Computed values

NaCaBiSe3 [C2/m] by hybrid DFT (HSE06) → computed E_g^dir 2.59 eV
Ni2CsSe3 [#166] by hybrid DFT (HSE06) → computed E_g^dir 1.07 eV
AlHF4 [#66] by hybrid DFT (HSE06) → computed E_g^dir 10.24 eV
Na2KB3O6 [#9] by DFT (r2SCAN) → computed E_g^dir 4.82 eV
double perovskite BiLuBa2O6 by DFT (r2SCAN) → computed E_g^dir 2.43 eV
ZnNaAs [#29] by hybrid DFT (HSE06) → computed E_g^dir 1.33 eV
ZnK3H5 [#140] by hybrid DFT (HSE06) → computed E_g^dir 4.86 eV
KCaLuCN2F4 [#62] by hybrid DFT (HSE06) → computed E_g^dir 5.51 eV
CdK2Cs2P2 [#166] by hybrid DFT (HSE06) → computed E_g^dir 1.75 eV
LiTl4F5 [I4/m] by hybrid DFT (HSE06) → computed E_g^dir 3.26 eV
PbLi2GeS4 [#91] by hybrid DFT (HSE06) → computed E_g^dir 0.88 eV